DFT (r2SCAN) run on YIn2N3 in R3m, No. 160 finished: net spin moment = 0.00 Bohr magnetons per atom
r²SCAN+rVV10 run on Li2Ba4ScOsO6F6 in I4/mmm, No. 139 finished: max. atomic moment = 1.28 μB, volume magnetization μ_0M = 0.00 T, E(lowest non-FM order) − E(FM) = -58 meV per magnetic atom
PET-OMat, harmonic, on a structure that the potential relaxed and DFT didn't run on AcSbS3 in P21/c, No. 14 finished: lowest zone-center optical phonon frequency (MLIP, imaginary shown as negative) = 37 cm⁻¹, highest Γ-point phonon frequency without LO-TO splitting (machine-learning potential) = 337 cm⁻¹, MLIP-predicted frequency of the softest cell-doubling mode (negative for an unstable mode) = 19 cm⁻¹, imaginary soft-mode frequency from an ML potential (most negative value, 0 if none) = 0 cm⁻¹, maximum phonon frequency (machine-learning potential) = 348 cm⁻¹, average phonon frequency from a machine-learning interatomic potential = 160 cm⁻¹
r²SCAN+U run on NaFe3O5 in Pnnm, No. 58 finished: cell volume per atom = 10.8 Å3/atom
DFT (r2SCAN) run on ScZrAsTe3 in Pmmm, No. 47 finished: cell volume per atom = 25.8 Å3/atom
DFT (r2SCAN) run on V2AuGe in I4/mmm, No. 139 finished: max. atomic moment = 1.78 μB, volume magnetization μ_0M = 0.00 T, absolute value of the spin polarization at E_F = 0.00 %, E(lowest non-FM order) − E(FM) = -166 meV per magnetic atom
DFT (r2SCAN) run on In2B3 in Fm-3, No. 202 finished: cell volume per atom = 18.4 Å3/atom
r²SCAN+rVV10 run on Si3As2S3 in P21/c finished: E_form = -0.44 eV/atom
DFT (r2SCAN) run on Mg6TcO8 in Fm-3m, No. 225 finished: mass density = 4.06 g/cm^3, ΔE vs. competing phases = 28 meV atom⁻¹, E_coh per atom = 5.30 eV/atom
DFT (r2SCAN) run on AgNiO3 in R-3, (11-23) surface finished: surface energy γ = 1.14 J/m^2
r²SCAN+U run on BaNi2TiO6 in Cm finished: E_form = -2.18 eV/atom
r²SCAN+rVV10 run on Cu3Si2Bi3 in P1, No. 1 finished: E_form = 0.02 eV/atom